CCSD(T)//PBE0-D3(BJ) run on the gas-phase reaction ZnCl2(OH2) → ZnCl2 + H2O (remark: not checked against measurements) finished: bond dissociation enthalpy, ΔH_298 = 57.4 kJ mol⁻¹
LAK on r²SCAN geometries run on non-crystalline Ga-Zn oxide of metal composition Ga:Zn = 1:2, Ga atom (neighbours O at 1.84, 1.85 and 1.91 Å; nearest metal Ga at 2.96 Å; 1.61 Å from the defect) with the most spin in its sphere at an O vacancy (charge +1; the missing O was bonded to 1 Ga and 3 Zn; nearest metals Ga at 1.6 Å, Zn at 2.3 Å, Zn at 2.4 Å, Zn at 2.5 Å and Ga at 3.5 Å) (remark: not checked against measurements; a learned potential made the glass; the isotropic part lacks core polarization; this form is never the stable one in HSE06) finished: Ga-69 isotropic HFCC = 1891 MHz, ⁶⁹Ga hyperfine tensor principal component with the smallest absolute value = 1816 MHz, gallium-69 principal hyperfine parameter A of intermediate magnitude = 1818 MHz, ⁶⁹Ga hyperfine principal value (largest in magnitude) = 2039 MHz
transition-state theory on ωB97M-V//r²SCAN+rVV10 run on a-Al2O3 slab with 7.2 surface OH per nm², reaction [C5H7O2]* + Ru(EtCp)2 → EtCp* + [C5H7O2]Ru(EtCp)* (Ru(EtCp)2 = bis(ethylcyclopentadienyl)ruthenium) at a full inhibitor layer of acetylacetone (enol) (bound by Hacac + OH* → C5H7O2* + H2O; 3.6 per nm²), less one molecule per cell,, surface cell area 1.11 nm², p = 10 Pa (remark: not checked against measurements; from a constrained structure, not a true saddle; one patch of a glass that a learned potential made; the slab has a lower form; with estimated vibrations) finished: log10 of the forward rate constant from the adsorbed state (s⁻¹) at 250 °C = -46.6
PBEsol run on silicon (001) (clean, 2x1 reconstruction), band of the antisymmetric C-H stretch of CH3 bonded to Si (2 modes per cell) at the reacting site after the step SiH3CH3(g) → SiH2CH3* + H* (at the two atoms of one dimer (bare Si and bare Ge)), computational cell 2.4 nm² in area (remark: not checked against measurements; the product may have lower forms) finished: integrated IR absorption intensity per cell, polarised along the surface normal = 0.9 km/mol
RPBE//rev-vdW-DF2 run on cyclo-[CH2CH2CH2CHCH] on Si-terminated TaSi2(10-12) (remark: the same calculation in rev-vdW-DF2 missed its lab check) finished: adsorption energy E_ads (negative = bound) = -0.02 eV, formation energy with CH4(g) and H2(g) as reference states = 5.35 eV
PBE0-D3(BJ)//ωB97X-D3(BJ) run on gas-phase dissociative electron attachment e⁻ + Ir(acac)(C2H4) → Ir(C2H4) + acac⁻, acac: acetylacetonato (remark: not checked against measurements) finished: 0 K thermochemical limit for the reaction = 1.00 eV
r2SCAN run on amorphous multicomponent oxide with In, Ga and Zn cations in a mole ratio of 1:3:2, H atom (neighbours Ga at 1.64 Å (which has 3 O), In at 1.99 Å (3 O); nearest O at 2.66 and 2.72 Å) at an O vacancy holding two H (charge 0; as two H on metals; the missing O was bonded to 2 In, 1 Ga and 1 Zn; nearest metals In at 1.6 Å, Ga at 1.8 Å, Zn at 2.7 Å, In at 3.3 Å and Ga at 3.8 Å) (remark: such values missed their lab check, which had only other elements; a learned potential made the glass; the structure isn't a minimum in HSE06; includes a lasting rearrangement of the glass) finished: ²H C_Q = 0.071 MHz, asymmetry ηQ of the quadrupole coupling tensor = 0.18
r²SCAN on r²SCAN+rVV10 geometries run on amorphous InGaZnO4 surface with OH at an areal density of 6.9 nm⁻², C atom (in C5H8InO3; bonded to O and 2 C; one of 2 alike) of the adsorbed product of the step O-In(acac)2* + H2O → O-In(OH)(acac)* + Hacac (earlier: In(acac)3 binds at O-H and loses acac as Hacac), adsorbate coverage of 0.86 per nm² (remark: one small patch, and a learned potential made the glass; the surface is metastable, as it has a lower form; the product may have lower forms) finished: atoms-in-molecules (AIM) charge on C in the ground state = 0.71 e, Q_Bader of C (final state, incl. core-hole charge) = -0.39 e, ΔN_Bader of the adsorbate (core-hole state minus ground state, overestimates charge transfer) = 0.16
rev-vdW-DF2 run on reaction NbH2Cp2* → NbHCp2* + H* on Si-terminated NbSi2(10-12) (remark: this method puts whole depositions too far uphill) finished: ΔrE for separately adsorbed species = -0.07 eV
LAK on r²SCAN geometries run on non-crystalline In-Ga oxide of metal composition In:Ga = 1:1, Ga atom (neighbours O at 1.82, 1.84, 1.86 and 2.19 Å; nearest metal Ga at 2.90 Å; 2.09 Å from the defect) at an O vacancy (charge +1; the missing O was bonded to 3 Ga; nearest metals Ga at 1.9 Å, Ga at 2.1 Å, Ga at 2.3 Å, Ga at 3.3 Å and In at 3.4 Å) (remark: not checked against measurements; a learned potential made the glass; the structure isn't a minimum in HSE06; it may ionize in a larger cell; the isotropic part lacks core polarization; this form is never the stable one in HSE06) finished: Ga-69 isotropic HFCC = 275 MHz, ⁶⁹Ga hyperfine tensor principal component with the smallest absolute value = 259 MHz, gallium-69 principal hyperfine parameter A of intermediate magnitude = 260 MHz, ⁶⁹Ga hyperfine principal value (largest in magnitude) = 306 MHz
transition-state theory on r²SCAN+rVV10 run on amorphous SiO2 with 4.1 OH per nm², tricarbonyl(cycloheptatriene)molybdenum adsorbed on a full inhibitor layer of butylphosphonic acid (bound by BuPO3H2 + OH* → PC4H10O3* + H2O; 3.4 per nm²), less one molecule per cell,, 1.45 nm² cell (remark: not checked against measurements; one patch of a glass that a learned potential made; the slab has a lower form; with estimated vibrations) finished: Ea(molecular desorption, 250 °C) in the Arrhenius rate law = 0.53 eV, log₁₀ of the Arrhenius prefactor for desorption of the intact molecule, in s⁻¹, at 250 °C = 17.9, log10 of the molecular desorption rate constant in s⁻¹ at 150 °C = 11.6, log10 of the molecular desorption rate constant in s⁻¹ at 250 °C = 12.9
r²SCAN+rVV10 run on Si0.5Ge0.5(100) with OH and H coadsorbed at the Si and Ge sites, respectively, of every dimer, on alternate sides of the row, N atom (in C6H18HfN3; bonded to 2 C and Hf; one of 3 alike) of the adsorbed product of the step O-H* + Hf(NMe2)4 → O-Hf(NMe2)3* + HNMe2, adsorbate coverage of 0.82 per nm² (remark: one random arrangement of the alloy; the product may have lower forms) finished: shortest N–C bond length = 1.44 Å, largest bonded N–C distance = 1.45 Å, N-Hf bond distance = 2.02 Å, vertical distance above the highest heavy atom of the adsorbate-free surface = 2.9 Å
ωB97X-D3(BJ) run on gaseous Ta(NMe2)5⁺, doublet, cation of: pentakis(dimethylamido)tantalum (PDMAT) finished: ZPE correction = 11.223 eV
RPBE run on Ru cluster with 6 atoms on Mo(110), no reaction with the surface (remark: the same calculation in r2SCAN+rVV10 missed its lab check) finished: energy of the heaped or upright form less the flat-lying form = 1.76 eV
LDA run on w-Al0.67Sc0.33N:Y with Y at 16.7% of cation sites, (0001) film, in-plane biaxial strain +3%, a single quasi-random Al24Sc16Y8N48 configuration (remark: the same calculation in HSE06 missed its lab check) finished: computed bandgap (counting any defect levels) = 1.5 eV
r²SCAN+rVV10 run on SiMe2(NMe2)2 adsorbed on hydroxylated hexagonal La2O3(0001), with 10.0 OH per nm², coverage 0.83 per nm², intact (remark: one of several forms of this termination; the surface is metastable, as it has a lower form) finished: adsorption-induced deformation energy of the surface = 0.07 eV, energy cost of distorting the adsorbate from its free geometry to its adsorbed geometry = 0.15 eV, interaction energy between the deformed adsorbate and the deformed surface = -1.19 eV, E_ads,nl (nonlocal dispersion part of the adsorption energy) = -0.57 eV
r2SCAN run on polar Pca2₁ phase of Hf0.5Zr0.5O2 with 3.12 cat.% Ca and compensating vacancies on 1.56% of O sites, biaxially strained (+3%) (111) film, single Zr16Hf15CaO63 SQS, coherent polarization reversal by exchange of the polar and nonpolar spacer layers (remark: the same calculation in r2SCAN+rVV10 missed its lab check; real films switch at far lower fields) finished: Ec (intrinsic, max. path slope, forward) = 8.7 MV/cm, Ec (intrinsic, max. path slope, backward) = 7.8 MV/cm
r²SCAN+rVV10 run on OSG network (SiCOH) of composition Si22C22O33H66 with as many CH3 groups as silicon atoms, one Ar atom, site of lowest insertion energy in one supercell, nearest atom of the unperturbed glass 2.22 Å from its center, tightest contact Ar–H 2.74 Å, thermal motion neglected (remark: the glass is a bond-switching model) finished: atoms-in-molecules (AIM) charge on argon = -0.01 e, maximum displacement d_max of any glass atom = 0.65 Å, strain energy of the glass network = 0.05 eV
ωB97X-D3(BJ) run on transition state of the gas-phase reaction Si(CH3)2(N(CH3)2)2 + Si(OCH3)(OSiH3)3 → Si(CH3)2(N(CH3)2)(OSi(OSiH3)3) + N(CH3)3, singlet path; second reactant: a molecular model of a methoxy group; surface modeled: silica finished: magnitude of the imaginary vibrational frequency = 673 1/cm, net Hirshfeld charge on the first reactant moiety = 0.18 e
HSE06 run on wurtzite gallium mononitride (No. 186), Pd diffusing interstitially, path: the lowest for long-range travel within one plane, charge +2 (remark: a change of spin could lower the barrier; a rival form or path lies close; the supercell may bias an open shell's anisotropy; not checked against measurements) finished: strain derivative of the migration barrier for biaxial strain in the (001) plane (tensile positive) = -21 meV/%, min. dE_m/dε over orientations (uniaxial stress ∥ [100], tensile ε > 0) = -20 meV/%, maximum strain derivative of the migration barrier over orientations, uniaxial stress along [100] (tensile strain positive) = 19 meV/%
ωB97M-V//r²SCAN+rVV10 run on LaF3(0001) surface, reaction La(CH3)2* + F* → La vacancy + LaF(CH3)2(g) at a top La atom (originally bonded to 9 F), periodic surface cell, 1.33 nm² in area (remark: not checked against measurements) finished: desorption energy of the etching product = 6.21 eV
LAK on r²SCAN geometries run on non-crystalline Ga-Zn oxide of metal composition Ga:Zn = 1:5, Zn atom (neighbours O at 1.89 and 1.97 Å; H at 1.58 Å; nearest metal Zn at 3.16 Å; 1.58 Å from the defect) at an O vacancy holding one H (charge 0; as H on metal; the missing O was bonded to 1 Ga and 3 Zn; nearest metals Ga at 1.7 Å, Zn at 2.1 Å, Zn at 2.1 Å, Zn at 2.5 Å and Ga at 3.2 Å) (remark: a learned potential made the glass; this form is never the stable one in HSE06) finished: spin-up minus spin-down s-electron count in the atomic PAW sphere = -0.004 electrons, p-orbital spin population in the atom's PAW sphere = 0.010 electrons, d-orbital spin population in the atom's PAW sphere = 0.011 electrons
rev-vdW-DF2 run on vanadium on W's site in free-standing monolayer WS2 (2H) under 2% biaxial compression finished: most stable charge state for EF at midgap = -1 e
r²SCAN+rVV10//rev-vdW-DF2 run on decomposition of MoO(OH)* into MoO2* and H* over the Mo/Si-terminated (110) facet of MoSi2 in its tetragonal phase (remark: this method puts whole depositions too far uphill) finished: ΔrE for separately adsorbed species = -0.02 eV